First-principles data

Within GW (G0W0@r2SCAN), manganese orthotellurate in R-3 is found to have a median energy of the optical transitions of 10.40 eV.
Cu2 Ga4 V1 Zr1 in P4mm ([100] axis strained uniaxially by +1.5%) was studied in PET-OMat-S (machine-learned potential), where its energy relative to the unstrained cell equals 1.053 meV/atom and its uniaxial stress, positive in tension equals 1.454 GPa.